First-principles data

La4Ga2Al (R-3m), Cu_Ga defect, on 1 of 8 sublattice sites
functional: HSE06 hybrid DFT
near-Fermi-level density of states (DOS, window half-width ≈ 0.4 eV): 0.744 states/eV per atom

DySI (Pmmn), atomically thin sheet, 1-layer
functional: HSE06+D3(BJ)
remark: not the ground state
net spin moment: 1.7 μB/atom

La2RuFeSi4 (010) (Amm2), thickness t = 6.3 Å
functional: DFT (PBEsol)
average nearest-neighbor distance: 2.486 angstrom
slab thickness d between the centres of the outermost atoms: 4.529 angstrom
shortest interatomic contact: 2.253 angstrom

Ti6Rh7Al16 (Fm-3m)
functional: vdW-DF2
near-Fermi-level density of states (DOS, window half-width ≈ 0.4 eV): 0.566 states/eV per atom

Ga3Al2SbN3As3 (10-10) (P31m), thickness t = 5.1 Å
functional: DFT (PBEsol)
theoretical smallest direct gap: 0.706 eV

FrKI2 (10-10) (R-3m), thickness t = 12.0 Å
functional: HISS
theoretical smallest direct gap: 3.595 eV

TiNbMnRu (P4mm), Re_Mn defect, on 1 of 8 sublattice sites
functional: HSE12s
near-Fermi-level density of states (DOS, window half-width ≈ 0.4 eV): 0.233 states/eV per atom

Ba3Ge4 (010) (Immm), thickness t = 12.4 Å
functional: r²SCAN+SOC
theoretical VBM–CBM gap: 0.0 eV

SrYSb (I4/mmm)
functional: r2SCAN meta-GGA
near-Fermi-level density of states (DOS, window half-width ≈ 0.4 eV): 0.922 states/eV per atom

W3Mo4 (C2/m), (110) surface, 4.3 Å film
functional: r2SCAN meta-GGA
average nearest-neighbor distance: 2.479 angstrom
slab thickness d between the centres of the outermost atoms: 3.207 angstrom
shortest interatomic contact: 2.456 angstrom

CrS2 (R3m)
functional: HISS
theoretical VBM–CBM gap: 1.0 eV

TaMoFe4 (F-43m), neutral Fe_Ta defect, cell size N_atoms = 24
functional: DFT (PBEsol)
near-Fermi-level density of states (DOS, window half-width ≈ 0.4 eV): 1.332 states/eV per atom
DOS spin polarization near E_F: -1.82 %
net spin magnetic moment per cell: 18.32 Bohr magnetons
largest single-site spin moment (m_max): 2.037 Bohr magnetons